| Formula | Space group | Case | Method | Remark | Result |
|---|---|---|---|---|---|
| NZr | Fm-3m, #225 | Bᵢ defect, most stable site: B substituting for N with the N atom pushed out, B with 1 N neighbours, N atoms relaxed off their lattice sites, B₂H₆ as B source, H₂ released | PBEsol on rescaled r²SCAN geometries | not checked against measurements | solution energy E_sol excluding zero-point energy 3.91 eV; ΔE_sol (with r2SCAN ZPE correction) 3.61 eV |
| amorphous In-Zn oxide (In:Zn = 5:1) | - | In atom (bonded to 6 O at 2.03 to 2.52 Å), defect-free, quenched sample 6 | LAK on r²SCAN geometries | such values missed their lab check, which had only other elements; a learned potential made the glass | ¹¹⁵In quadrupole coupling C_Q (eQV_zz/h) -176 MHz |
| B- and P-doped silica glass with B:P:Si = 3:2:14 (simulated as Si₂₈B₆P₄O₇₅) | - | reaction P=O + HCl → P(Cl)-OH of one molecule with one P=O bond, at one 1.46 Å bond picked as typical, with the attacked P bonded to 4 O, and the double bond's O to 1 P | r²SCAN+rVV10 | this method missed its lab check on reaction energies; the glass is a bond-switching model; the molecule splits at another bond first | free energy change of the reaction at 25 °C with every gaseous species at 1 bar 1.39 eV; free energy change of the reaction at 400 °C with every gaseous species at 1 bar 1.98 eV; free energy change of the reaction at 900 °C with every gaseous species at 1 bar 2.73 eV |
| Si(100)-(2×1):H, one H per surface dimer atom | - | reaction Si-H* + FeCp2 → Si-Fe(C5H5)* + CpH (ligand exchange on a hydrogen-ended surface), 1.18 nm² supercell | RPBE//r²SCAN+rVV10 | not checked against measurements; a spin crossing wasn't calculated | activation energy from the adsorbed state 2.66 eV; saddle-point energy relative to the separated reactants 2.97 eV; activation energy of the reverse step, largest rise from a minimum to a saddle 0.16 eV |
| α-Al₂O₃ | - | (Hf_Al–Zn_Al) defect complex, lowest-energy structure taken separately for each charge | HSE06 | its two charges lie on unlike sites or axes; not checked against measurements | acceptor level (0/−1) above Ev 7.34 eV; ∂(ε(0/-1) − E_VBM)/∂P 12 meV/GPa; shift per unit pressure of the (0/-1) trap depth measured from the conduction band edge, EC − ET 40 meV/GPa |
| gas-phase protolysis Si(CH3)4 + CH3C(O)OH → Si(CH3)3(OC(CH3)(O)) + CH4 | - | - | CCSD(T)//ωB97X-D3(BJ) | - | enthalpy of reaction at 298 K -109.3 kJ/mol |
| GaP | F-43m, #216 | P-site Si in the core of the 30° P-core Shockley partial, Burgers vector 1/6⟨112⟩, line along ⟨110⟩, glide plane (111), core structure: glide set, with its core atoms paired along the line, one defect per 15.4 Å of line | r2SCAN | not checked against measurements | (0/-1) transition level above the bulk valence band maximum for the defect in bulk material 0.08 eV |
| (0001) surface of β-Si₃N₄ bearing 6.0 NH₂ and 6.0 NH per square nanometer | - | band of the N-H stretch of hydrogen-bonded NH2 bonded to Si (the lower in wavenumber of 2 such; one mode per cell) at the reacting site before the step N-H* + N-Hf(NH2)3* → (N)2Hf(NH2)2* + NH3 (earlier: HfCl4 binds at N-H and loses Cl as HCl, then NH3 replaces the grafted group's Cl with NH2, releasing HCl (three times)), 1.5 nm² surface cell | PBEsol | such values missed their lab check in r2SCAN+rVV10 | ω_harm 3041 cm^-1 |
| amorphous GaZnO_x (Ga/Zn = 1/5) | - | Zn atom (bonded to 4 O at 1.87 to 2.11 Å), defect-free quenched configuration #5 | r²SCAN with semicore states | such values missed their lab check; a learned potential made the glass | C_Q(⁶⁷Zn) 25.5 MHz |
| reaction chd* → cyclo[CH₂CHCHCHCHCH]* + H* on Rh(111) precovered with 3.0 PF₃ per nm² | - | 1.01 nm² cell, chd: 1,3-cyclohexadiene | r²SCAN+rVV10//rev-vdW-DF2 | the same calculation in rev-vdW-DF2 missed its lab check on clean surfaces' barriers; the saddle is mainly another motion than the bond's breaking; the slab's lower magnetic state isn't used; the clean surface's value is doubtful | ΔETS relative to the clean surface (gas-phase reference for both) 0.16 eV |
| B₂Hf | P6/mmm, #191 | interstitial vanadium diffusion | r2SCAN | - | Bader charge on V at the saddle point 0.40 e; μ(V) at the transition state 0 μB; relaxation volume ΔV_rel at the transition state 20.7 Å^3; shortest V-B interatomic distance at the saddle point 1.91 Å; shortest V-Hf interatomic distance at the saddle point 1.94 Å |
| 4H-CSi | P6₃mc, #186 | (Ge_Si–V_C) defect complex, on a hexagonal Si lattice site and a quasi-cubic C lattice site, total spin moment 1 μB in the +1 charge state and 0 μB in the 0 charge state | HSE06 | from an extrapolated curve; such barriers missed their lab check, and real ones can be far lower | classical electron capture barrier at charge +1 from the configuration coordinate diagram 0.34 eV |
| Cl dopant at the O site of amorphous Ga-Zn-O with cation ratio Ga:Zn = 2:1 | - | averaged across sites, EF at the CBM, relative to half the Cl₂ and half the O₂ energies | DD-PBE0 | a learned potential made the glass; not checked against measurements | E^f (q = +1) 3.11 eV |
| hexagonal La2O3 | P-3m1 | vanadium (V, which isn't a vacancy) on La's site, net spin 1 μB at charge +1 and 2 μB at charge 0 | HSE06 | the host also self-traps holes; such energies were too low in their lab check | vertical photoluminescence energy for hole capture at charge 0 1.61 eV; Franck-Condon photoionization energy for hole release from charge +1 4.44 eV |
| hydroxylated monoclinic HfO2(001), with 7.6 bridging OH per nm² | - | band of the bend of OH bonded to two Hf (the highest in wavenumber of 4 such; 2 modes per cell) at the reacting site after the step O-H* + O-HfCl3* → (O)2HfCl2* + HCl (earlier: HfCl4 binds at O-H and loses Cl as HCl; one surface proton had also moved), 1.1 nm² cell | r²SCAN+rVV10 | such values missed their lab check in r2SCAN+rVV10; the product may have lower forms | intensity-weighted centroid of the harmonic frequencies 1152 cm^-1; vibrational wavenumber in the harmonic approximation with hydrogen exchanged for deuterium 833 cm^-1 |
| wurtzite ZnO(0001) capacitor with Co(0001) electrodes under short-circuit boundary conditions | - | thickness 8 cation planes, hcp Co electrodes strained to the film's lattice, abrupt monodomain model | PBEsol on r²SCAN+rVV10 geometries | the same calculation in r2SCAN+rVV10 missed its lab check; an electrode reconstructed; carriers spilled into the film in r2SCAN+rVV10, so barriers and fields reflect a pinned band edge, not the interface; includes any change in the interface's bonding | ΔΦB for electrons (P away from electrode − P toward electrode) -0.72 eV |
| an O vacancy near the interface of amorphous ZrO2 on amorphous SiO2 | - | 0.3 Å into the amorphous SiO2 from interface 2, at a site bonded to 1 Si + 2 Zr | HSE06 | one site in one model; a metastable level; this method missed its lab check; includes rebonding | Franck–Condon (vertical) transition level from charge +1 to 0, above Ev of a-ZrO₂ 4.77 eV; E_rel (q: +1 → 0, after the vertical transition) 1.66 eV; Franck–Condon (vertical) transition level from charge 0 to +1, above Ev of a-ZrO₂ 1.34 eV; E_rel (q: 0 → +1, after the vertical transition) 1.77 eV; ΔQ (+1/0) 5.6 amu^½ Å |
| Mo | Im-3m, #229 | defect pair of titanium and off-center fluorine, each replacing one molybdenum atom,, supercell of 108 sites, pair distance 3.38 Å, ideal sites 2.73 Å apart, no shared host neighbours, F with 5 neighbouring Mo | r2SCAN | - | nearest F–Mo separation 2.18 Å; off-center displacement of F 1.05 Å |
| surface reaction Al(C₂H₅)₃(ads) → Al(C₂H₅)₂(ads) + C₂H₅(ads) on Al/Ir-terminated IrAl(110) with preadsorbed Ir at a coverage of 15.6 nm⁻² | - | supercell area of 1.02 nm² | RPBE//rev-vdW-DF2 | no saddle, as the path falls straight to the products | apparent barrier along the proposed path, referenced to the gas-phase reactant -1.38 eV |
| Si₀.₅Ge₀.₅(100) with all dimers as OH–Si–Ge–H, alternating in orientation along the row | - | Zn atom (in C2H5Zn; bonded to C, and to O of the surface) of the adsorbed product of the step O-H* + ZnEt2 → O-ZnEt* + C2H6, coverage 0.82 × 10¹⁴ cm⁻² | r²SCAN on r²SCAN+rVV10 geometries | one random arrangement of the alloy; the product may have lower forms | ground-state Bader charge of Zn 0.94 e; Bader charge on Zn in the core-hole state, including the charge of the hole 1.47 e; ΔN_Bader of the adsorbate (core-hole state minus ground state, overestimates charge transfer) 0.27 |
| diamond(111), with one H on each top C atom | - | ordered monolayer of the alkene C8H8 (C-H* + R-CH=CH2 → C-CH2CH2R*, R = phenyl), 3.65 molecules per nm², 1 per cell | BEEF-vdW on rev-vdW-DF2 geometries | not checked against measurements | ΔE_rxn per molecule (vs uncoated surface + gas, negative if favourable) -0.09 eV |
| Ti2AlN | P63/mmc | Ta on Ti's site | PBEsol on r²SCAN geometries | not checked against measurements | dissolution energy of Ta with elemental bulk Ta and Ti as reference states 0.90 eV |
| reaction Ir(MeCp)(cod)* → Ir(cyclo[CCH2CH2CHCHCH2CH2CH])(MeCp)* + H* on Ir(111) precovered with 5.0 O per nm² | - | 1.61 nm² cell, cod: 1,5-cyclooctadiene | RPBE//rev-vdW-DF2 | this method puts whole depositions too far uphill; an adsorbate's ring lies on the surface, and has nearly left its metal | reaction energy for separately adsorbed reactants and products 0.17 eV |
| 2H-AlN | - | Pd_Al defect, charge +2, spin 1/2, about Cs symmetry, nucleus: N with 3 Al at 1.96 Å and 1 Pd at 2.00 Å, 2.0 Å from the atom with the most spin | PBEsol on HSE06 geometries | - | isotropic hyperfine parameter A_iso of ¹⁴N 0.76 MHz; axial part b of the ¹⁴N hyperfine interaction (A∥ = a_iso + 2b) 2.00 MHz; ¹⁴N NQCC 4.62 MHz; spin-up minus spin-down electron count in the atom's Voronoi cell 0.027 electrons |